Computed values

We ran DFT-PBEsol on the (100) face of tetragonal YSc2Sb3 [I4/mmm] (film thickness 4.2 Å) and found that its electron affinity is 4.1 eV.

When the (100) face of tetragonal PrIr2Ge2 [P4/nmm] (film thickness 4.2 Å) is calculated with DFT-PBEsol, the work function is 3.7 eV.

We ran hybrid DFT (HSE06) on a neutral vacant N site (site 1 of 2) in orthorhombic Sr3VN3 [Cmcm] (supercell of 28 atoms) and found that its calculated widest gap near the Fermi level is 0.645 eV, its calculated gap between filled and empty levels is 0.645 eV and its net spin moment of the cell is 1 μB.

We ran DFT-PBEsol on triclinic SnSi6C2Ge5 [P1] and found that its density of states within about 0.4 eV of the Fermi level is 0.111 states/eV per atom.

When a neutral B vacancy (site 1 of 2) in La3B4 [Immm] (35-atom cell) is calculated with DFT (r2SCAN), the density of states within about 0.4 eV of the Fermi level is 0.644 states/eV per atom.

When the (100) face of orthorhombic scandium tantalate [Pmn2_1] (film thickness 3.9 Å) is calculated with hybrid DFT (HSE06), the electron affinity is 2.3 eV.

We ran DFT (r2SCAN) on a Cu atom occupying a Ni lattice site (site 1 of 4) in trigonal ScMn3Ni8 [P3m1] (substitution level 1/24) and found that its lattice constant a is 4.729 Å, its lattice constant c is 7.685 Å, its mean distance from the doped site to its 6 nearest neighbours is 2.370 Å and its change in volume per atom is 0.263 %.

When a sheet of Sn2Se3 [R-3m] (3 layers) is calculated with LDA (VWN), the density of states within about 0.2 eV of the Fermi level is 0.439 states/eV per atom.